Calculated properties

CAM-B3LYP run on Ga2HgSe3Te (P1, triclinic), neutral selenium-on-mercury antisite defect, 35-atom cell finished: calculated widest gap near the Fermi level = 4.142 eV, calculated gap between filled and empty levels = 4.142 eV
HSE06 hybrid DFT run on chalcopyrite silver selenogallate, rhenium-on-silver substitution, 25% Re finished: calculated widest gap near the Fermi level = 0.215 eV, calculated gap between filled and empty levels = 0.000 eV [observed: undoped AgGaSe2 (chalcopyrite, I-42d): band gap 1.8 eV (298 K, direct)]
HISS run on ScCu2InO4 (C2/m) finished: calculated widest gap near the Fermi level = 3.475 eV, calculated gap between filled and empty levels = 3.475 eV
HISS run on Eu2CoS2Te2O14 (P-1), Se substituting for O (site 7 of 7), 1 in 28 (remark: doubtful) finished: calculated widest gap near the Fermi level = 1.927 eV